With PBEsol, we obtain for NiPdGe2 (Pmn21) (-1.5% biaxial strain in the (001) plane) a density of states N(E) averaged over approximately E_F ± 0.2 eV of 0.293 states/eV per atom, a strain-induced change in total energy of 4.702 meV per atom and a direction-averaged in-plane stress σ_ip (positive for tension) of -3.322 GPa.
Calculations on AgGa (Cmmm) with PBE yield a density of states N(E) averaged over approximately E_F ± 0.2 eV of 0.310 states/eV per atom and an average electron speed at the Fermi level of 11.14 10⁵ m/s.
With PBE, we obtain for Ca2Si (P63/mmc) a density of states N(E) averaged over approximately E_F ± 0.2 eV of 0.095 states/eV per atom.
Experiment gives NdSe (Fm-3m) an ordered moment of 1.57 μB (cubic, for Nd, 4.2 K). Calculations on rock-salt NdSe (Fm-3m) with PBE+U yield a density of states N(E) averaged over approximately E_F ± 0.2 eV of 0.682 states/eV per atom, an average electron speed at the Fermi level of 5.766 10⁵ m/s, a spin polarisation near the Fermi level of 39.17 % and a largest local spin magnetic moment μ_spin of 3.078 μB.
With PBE, we obtain for TiWS3Se (P3m1) (biaxial ε_∥ = -0.75%, (0001) plane) a density of states N(E) averaged over approximately E_F ± 0.2 eV of 0.247 states/eV per atom.
With r²SCAN, we obtain for ScTaNb2Mn2 (Imm2) (under 15 GPa pressure) a density of states N(E) averaged over approximately E_F ± 0.2 eV of 0.626 states/eV per atom.
With r²SCAN, we obtain for Pb3NBi (Pm-3m) (remark: doubtful) a density of states N(E) averaged over approximately E_F ± 0.2 eV of 0.469 states/eV per atom.
Calculations on Pb2ZrNbO6 (P4/mmm) with PBEsol yield a density of states N(E) averaged over approximately E_F ± 0.2 eV of 0.435 states/eV per atom.